Simulation summary

| Crystal | Space group | System | Method | Remark | Result |
|---|---|---|---|---|---|
| o-Hf0.5Zr0.5O2 (Pca2_1) anion-doped with Se on 3.12% of the anion sublattice | - | no applied stress, one quasirandom Hf16Zr16O62Se2 supercell, single-domain homogeneous reversal by way of the T phase (P4_2/nmc) | r2SCAN+rVV10 | not checked against measurements; the tetragonal structure is distorted | ferroelectric switching barrier 97.5 meV per formula unit; end-point energy difference of the switching path (final minus initial) at fixed dopant arrangement 5.7 meV per formula unit; c-axis spontaneous polarization, half the polarization change on switching 62.0 μC/cm² |
| bixbyite In2O3 | Ia-3 | Ga on In's site next to Ga on In's site, charge +1, spin 1/2, on the In site with 6 O at a mean 2.18 Å and the In site with 6 O at a mean 2.19 Å, about C1 symmetry, nucleus: Ga with 6 O at 1.97 to 2.09 Å, part of the defect, 2.08 Å from the atom with the most spin | hybrid DFT (HSE06) | the isotropic part lacks core polarization | ⁶⁹Ga A-tensor eigenvalue of least magnitude -52.0 MHz; gallium-69 hyperfine parameter along the principal axis of second-strongest coupling -53.7 MHz; ⁶⁹Ga A-tensor eigenvalue of largest magnitude -54.7 MHz |
| Si(111), with one CH3 on each top Si atom | - | surface Si atom (bonded to 3 Si, and to F of the adsorbate; 2.0 Å below the adsorbate-free surface's top heavy atom) beside reacted ClF3 (split into ClF (with no bond to the surface), CH3F (with CH3 from the slab, with no bond to the surface) and F (on Si)), coverage 0.87 per nm² | r2SCAN on r2SCAN+rVV10 geometries | other products may be lower | Bader charge on Si in the ground state 0.59 e; Bader charge of Si with the core hole (hole charge included) -0.38 e |
| cubic Y2O3 | - | Vac(Y)–Si(Y) center, charge -2, on the Y site with 6 O at 2.25 to 2.33 Å, atom: O with 1 Si at 1.64 Å and 2 Y at 2.43 to 2.46 Å, 1.6 Å from the defect | r2SCAN ΔSCF | such values missed their lab check | ΔBE(O 1s) vs. defect-free bulk 0.00 eV; initial-state O 1s binding-energy shift with respect to the pristine crystal -0.50 eV; final-state term of the O 1s CLS (referenced to the defect-free bulk) 0.50 eV |